First-principles data

F<sub>6</sub>K<sub>2</sub>LaNa (space group P4/mcc) was studied in hybrid DFT (HSE06), where its relative energy E<sub>rel</sub> (reference: I4/m ordering) equals 54.74 meV/atom.
Sr2ScNbO6 (space group P4/mcc) was studied in DFT (r2SCAN), where its relative energy E<sub>rel</sub> (reference: I4/m ordering) equals 22.53 meV/atom.